Compound  Symmetry  Case  Method  Remark  Result
beta-Ga2O3  C2/m  interstitial Mn  DFT (r2SCAN)  a lower state may be missing  unpaired-spin count for q = +4 3; unpaired-spin count for q = +2 5; unpaired-spin count for q = +1 4; Mn local moment for q = +4 (PAW sphere) 2.79 μB; Mn local moment for q = +2 (PAW sphere) 4.33 μB; Mn local moment for q = +1 (PAW sphere) 3.82 μB
ZrO₂ (zirconia)  P4₂/nmc, No. 137  Arᵢ  DFT (r2SCAN)  the spin is unsure; a lower state may be missing  unpaired-spin count for q = +4 0.0; unpaired-spin count for q = +2 0.0; unpaired-spin count for q = 0 0.0; unpaired-spin count for q = -1 1; Ar local moment for q = -1 (PAW sphere) -0.02 μB
rutile (titanium dioxide)  -  Si_Ti  DFT (r2SCAN)  -  unpaired-spin count for q = +2 0.0; unpaired-spin count for q = +1 1; unpaired-spin count for q = 0 0.0
2H-WSe2  P63/mmc  Cd on W's site  r2SCAN+rVV10  the spin is unsure  unpaired-spin count for q = +1 1; unpaired-spin count for q = 0 0.0; unpaired-spin count for q = -1 1; Cd local moment for q = +1 (PAW sphere) 0.02 μB; Cd local moment for q = -1 (PAW sphere) 0.01 μB
monoclinic hafnium oxide  P2₁/c, No. 14  Ag_Hf  DFT (r2SCAN)  the spin is unsure  unpaired-spin count for q = +1 0.0; unpaired-spin count for q = 0 1; unpaired-spin count for q = -1 0.0; unpaired-spin count for q = -2 1; unpaired-spin count for q = -3 0.0; Ag local moment for q = 0 (PAW sphere) 0.31 μB
ferroelectric lithium niobate  R3c, No. 161  H_O  DFT (r2SCAN)  -  unpaired-spin count for q = +3 0.0; unpaired-spin count for q = +1 0.0; unpaired-spin count for q = 0 1
zinc-blende AlAs  F-43m  interstitial B  DFT (r2SCAN)  the spin is unsure; a lower state may be missing; the guest may have taken a host atom's site  unpaired-spin count for q = +3 0.0
Ge (germanium)  -  K_Ge  DFT (r2SCAN)  -  unpaired-spin count for q = -1 0.0; unpaired-spin count for q = -2 1; unpaired-spin count for q = -3 0.0; K local moment for q = -2 (PAW sphere) 0.02 μB
HfZrO4  P-1  C on Zr's site, an ordered alloy  DFT (r2SCAN)  -  unpaired-spin count for q = +4 0.0; unpaired-spin count for q = +3 1; unpaired-spin count for q = +2 0.0; unpaired-spin count for q = +1 1; unpaired-spin count for q = 0 0.0; unpaired-spin count for q = -1 1
Al₇BN₈  Cm, No. 8  Oᵢ, ordered alloy  DFT (r2SCAN)  the spin is unsure; a lower state may be missing  unpaired-spin count for q = -2 0.0
hawleyite (cadmium sulfide)  -  Ge_S  DFT (r2SCAN)  the spin is unsure  unpaired-spin count for q = +4 0.0; unpaired-spin count for q = +2 0.0; unpaired-spin count for q = 0 2; unpaired-spin count for q = -1 1; Ge local moment for q = 0 (PAW sphere) 0.53 μB; Ge local moment for q = -1 (PAW sphere) 0.26 μB
ScAl₇N₈  Cm, No. 8  Siᵢ, ordered alloy  DFT (r2SCAN)  the spin is unsure; a lower state may be missing; the guest may have taken a host atom's site  unpaired-spin count for q = +4 0.0; unpaired-spin count for q = +3 1